DFT results

Task: estimate the HSE06 result for an N dangling bond (backed by two Si) near the interface of SiO2 on Si3N4 (model 2) (z = 1.2 Å into amorphous Si3N4, with z = 0 at interface 2) (remark: one site in one model; shallow levels aren't counted).
Answer: stable charge with the Fermi level at the VBM of amorphous Si3N4 1 e and stable charge with the Fermi level at the CBM of amorphous Si3N4 -1 e